With DFT-r2SCAN, we obtain for MoFe<sub>2</sub>Si (#123) an unscreened free-electron (Drude) plasma energy of 3.66 eV, a lowest bare plasma energy over all polarisations of 2.93 eV, a lowest volume plasmon energy E<sub>p</sub> of 21.86 eV, a solar absorptivity of the opaque material of 41 %, a daylight transmittance of a 10 nm film of 16 % and a bandwidth of hyperbolic dispersion of 0.00 eV.